Q: What does r2SCAN+U give for trigonal LiMn2F6 in P321?
A: The largest atomic moment is 4.16 μB, the magnetisation is 1.03 T and the lead of parallel spins over the best other order is 3 meV per magnetic atom.

Q: What does r2SCAN+U give for monoclinic CaNiF5 in C2/c?
A: The largest atomic moment is 0.90 μB, the magnetisation is 0.00 T and the lead of parallel spins over the best other order is -37 meV per magnetic atom.

Q: What does r2SCAN+rVV10 give for NaMnH3 in R-3m?
A: The largest atomic moment is 2.93 μB, the magnetisation is 0.00 T, the size of the spin polarisation at Fermi level is 0.0 % and the lead of parallel spins over the best other order is -1 meV per magnetic atom.

Q: What does DFT-PBE give for monoclinic CeMg8Al in C2/m?
A: The largest atomic moment is 0.90 μB, the magnetisation is 0.00 T, the size of the spin polarisation at Fermi level is 0.0 % and the lead of parallel spins over the best other order is 0.0 meV per magnetic atom.